{"formula": "Zn2SO", "sg": "P-4m2, #115", "xc": "r2SCAN meta-GGA", "phonon thermal conductivity perpendicular to the c-axis at room temperature [W/(m·K)]": 19.45, "lattice thermal conductivity κ_L along c at room temperature [W/(m·K)]": 15.16, "isotropic average of the lattice thermal conductivity tensor at room temperature in the absence of isotopic disorder [W/(m·K)]": 18.73}
{"formula": "SnB2Se4", "sg": "I422, #97", "xc": "GGA-PBEsol", "remark": "doubtful", "phonon thermal conductivity perpendicular to the c-axis at room temperature [W/(m·K)]": 0.740}
{"formula": "In5Ga2P3Sb4", "sg": "R3m, #160", "xc": "r2SCAN meta-GGA", "remark": "doubtful; metallic, and in good metals electrons carry most of the heat; the lattice part leaves out scattering by electrons, so may be too high", "phonon thermal conductivity perpendicular to the c-axis at room temperature [W/(m·K)]": 5.920}
{"formula": "CdHgSe2", "sg": "P3m1, #156", "case": "superlattice with a 2 + 2 repeat", "xc": "r2SCAN meta-GGA", "phonon thermal conductivity perpendicular to the c-axis at room temperature [W/(m·K)]": 1.105}